Simulation summary

WMoSeTeS₂ [No. 156] by DFT-LDA (remark: doubtful: it includes the strain energy of another functional's geometry) → mixing enthalpy with respect to P3m1 WMoSeTe₃ and P3m1 WMoSeS₃ 14.78 meV per atom